## the first transition state in the aqueous oxidation of the Si-Ge bond of SiH2(GeH3)-GeH3 (a cluster model of SiGe) by HO2⁻, 3 further explicit waters, etchant at 1 mol/L, multistep oxidation; at this point: Si-O forms
ωB97M-V/SMD//B3LYP-D4 results
Si-Ge WBO (bond to leaving group): 0.97
central Si atomic charge (IAO): 0.37 e
IAO charge on the leaving Ge: 0.21 e
Si-O Wiberg bond order (forming bond): 0.16